DFT results

According to HSE, YbAsO4 [I41/amd] (+3% uniaxial strain along [001]) (remark: 4f levels left out) has a computed bandgap energy of 5.81 eV.
At the GGA-PBEsol level, PbS2 [Fm-3m] shows a computed bandgap energy of 0.00 eV.